Computed values

- HfMoAs2 in Imm2: PET-OMAD-S (machine-learned potential) VRH shear modulus G 85.66 GPa, Hill-averaged Young's modulus 217.9 GPa, ν (Hill average) 0.272, polycrystalline longitudinal elastic wave velocity v$_{l}$ 5.191 km s⁻¹, S-wave velocity of the polycrystalline material 2.906 km s⁻¹, Debye temperature from elastic constants 371.9 K
- Ag$_{2}$Cl$_{5}$Na$_{3}$ in R$\bar{3}$m: PBE VRH shear modulus G 8.51 GPa, Hill-averaged Young's modulus 23.34 GPa, elastic stiffness coefficient c$_{11}$ 43.97 GPa, elastic stiffness coefficient c$_{12}$ 24.28 GPa, elastic stiffness coefficient c$_{13}$ 23.16 GPa
- Cd$_{3}$S$_{2}$Te$_{2}$Zn in Cmm2: Stillinger-Weber (force field) VRH shear modulus G 27.82 GPa, Hill-averaged Young's modulus 71.77 GPa, maximum phonon frequency at Γ (simulation cell) 393.2 cm-1, ν (Hill average) 0.290, polycrystalline longitudinal elastic wave velocity v$_{l}$ 4.173 km s⁻¹, S-wave velocity of the polycrystalline material 2.269 km s⁻¹
- N$_{2}$SiZn in R3m: PET-MAD-S 1.6+D3(BJ) (machine-learned potential) VRH shear modulus G 100.6 GPa, Hill-averaged Young's modulus 257.0 GPa, elastic stiffness coefficient c$_{11}$ 356.0 GPa, elastic stiffness coefficient c$_{12}$ 115.3 GPa, elastic stiffness coefficient c$_{13}$ 99.91 GPa, elastic stiffness coefficient c$_{33}$ 387.3 GPa
- Cs4BaNa7 in P-3m1: MACE-MPA-0 (machine-learned potential) VRH shear modulus G 1.53 GPa, Hill-averaged Young's modulus 3.95 GPa, maximum phonon frequency at Γ (simulation cell) 81.70 cm-1, excess enthalpy over a mechanical mixture of P63/mmc CsBa$_{2}$ and P63/mmc CsNa$_{2}$ 15.10 meV atom⁻¹
- Ti4Co4SbAs3 in P-43m: PBE VRH shear modulus G 84.36 GPa, Hill-averaged Young's modulus 214.3 GPa, maximum phonon frequency at Γ (simulation cell) 312.6 cm-1, excess enthalpy over a mechanical mixture of F$\bar{4}$3m TiCoSb and F$\bar{4}$3m TiCoAs 25.12 meV atom⁻¹, ν (Hill average) 0.270, polycrystalline longitudinal elastic wave velocity v$_{l}$ 6.187 km s⁻¹
- CsKSe in F-43m: SevenNet-0 (machine-learned potential) VRH shear modulus G 4.05 GPa, Hill-averaged Young's modulus 11.06 GPa, elastic stiffness coefficient c$_{11}$ 23.33 GPa, elastic stiffness coefficient c$_{12}$ 8.85 GPa, elastic stiffness coefficient c$_{44}$ 2.69 GPa, ν (Hill average) 0.365
- AlAs$_{5}$In$_{5}$P in Pm: PET-MAD-S 1.6 (machine-learned potential) VRH shear modulus G 27.56 GPa, Hill-averaged Young's modulus 71.53 GPa, maximum phonon frequency at Γ (simulation cell) 357.1 cm-1, excess enthalpy over a mechanical mixture of Pm In$_{6}$PAs$_{5}$ and Pm Al$_{6}$PAs$_{5}$ 12.77 meV atom⁻¹, ν (Hill average) 0.298, empirical Vickers hardness estimate 4.162 GPa
- AsNb$_{3}$P$_{3}$Ta in Pmm2: PET-MAD-S 1.6 (machine-learned potential) VRH shear modulus G 96.68 GPa, Hill-averaged Young's modulus 243.3 GPa, ν (Hill average) 0.258
- Ag$_{8}$GaLi$_{4}$Zn$_{3}$ in Pm$\bar{3}$m: SevenNet-0 (machine-learned potential) VRH shear modulus G 10.15 GPa, Hill-averaged Young's modulus 29.02 GPa, maximum phonon frequency at Γ (simulation cell) 281.7 cm-1, excess enthalpy over a mechanical mixture of Fm$\bar{3}$m LiAg$_{2}$Ga and Fm$\bar{3}$m LiAg$_{2}$Zn -3.488 meV atom⁻¹, ν (Hill average) 0.429
- As$_{5}$Ga$_{3}$In$_{3}$P in P3m1: PET-OMat-S (machine-learned potential) VRH shear modulus G 30.40 GPa, Hill-averaged Young's modulus 76.60 GPa, elastic stiffness coefficient c$_{11}$ 94.98 GPa, elastic stiffness coefficient c$_{12}$ 36.70 GPa, elastic stiffness coefficient c$_{13}$ 24.83 GPa, elastic stiffness coefficient c$_{33}$ 116.1 GPa
- In2Al8P5SbAs4 in Cm: MACE-MPA-0 (machine-learned potential) VRH shear modulus G 34.77 GPa, Hill-averaged Young's modulus 90.95 GPa, maximum phonon frequency at Γ (simulation cell) 417.7 cm-1, excess enthalpy over a mechanical mixture of Cm In$_{2}$Al$_{8}$P$_{5}$Sb$_{5}$ and Cm In$_{2}$Al$_{8}$P$_{5}$As$_{5}$ 4.046 meV atom⁻¹, ν (Hill average) 0.308, empirical Vickers hardness estimate 5.251 GPa